According to LAK, a GaAsO4(110) slab (space group No. 20) (15.0 Å thick) has an ionization energy of 9.00 eV.
At the r2SCAN level, I replacing Te (I_Te) in Y4As3Te (space group No. 47) (on 1 of 4 sublattice sites) shows a density of states within about 0.4 eV of the Fermi energy of 0.261 states/eV per atom.